Calculated properties

missing sulfur atom with 2 added fluorine atoms near the monolayer-MoS₂/amorphous-HfO₂ interface, d = 1.5 Å from interface 1 into ML MoS₂ / HSE06+D3(BJ) (remark: one site in one model; the defect moves or rebonds away from this site; includes a wider rearrangement of the stack; not checked against measurements) / binding energy (positive if bound) relative to 2 separate atoms of interstitial F 0.3 Å into the monolayer MoS2 (Fermi level at the VBM of monolayer MoS2) 3.30 eV